zinc blende Si0.5Ge0.5, Y at the Si position (Y_{Si}), an ordered alloy, charge 0, spin 1/2, about Cs symmetry, nucleus: Y with 4 Ge at 2.73 to 2.82 Å and 1 Si at 3.33 Å, part of the defect, 2.82 Å from the atom with the most spin
functional: HSE
remark: sensitive to the k-mesh; rough, as it's sensitive to the k-mesh; the isotropic part lacks core polarization
⁸⁹Y HFC principal value (smallest in magnitude): 1.44 MHz
⁸⁹Y principal hyperfine coupling constant (intermediate in magnitude): 2.78 MHz
⁸⁹Y HFC principal value (largest in magnitude): -16.3 MHz

bixbyite Y2O3, Cu at the Y position (Cu_{Y}), charge -1, spin 1/2, on the Y site with 6 O at a mean 2.28 Å, about C1 symmetry, nucleus: Y with 6 O at 2.24 to 2.37 Å, 3.33 Å from the atom with the most spin
functional: HSE
remark: hardly checked against measurements for such a metal; the isotropic part lacks core polarization
⁸⁹Y HFC principal value (smallest in magnitude): 0.74 MHz
⁸⁹Y principal hyperfine coupling constant (intermediate in magnitude): 1.13 MHz
⁸⁹Y HFC principal value (largest in magnitude): 1.37 MHz